First-principles data

matlockite-type NdOCl by DFT (PBE) → density 5.71 g/cm³, energy above competing phases -149 meV/atom
AlRhS3 [R3c] by DFT (r2SCAN) → density 4.47 g/cm³, energy above competing phases 28 meV/atom, cohesive energy 4.49 eV/atom
LiCaP [P4/nmm, #129] by LAK → density 2.25 g/cm³, energy above competing phases 15 meV/atom
SiP₂ [C2, #5] by r²SCAN+rVV10 → density 2.64 g/cm³, energy above competing phases 150 meV/atom, cohesive energy 3.99 eV/atom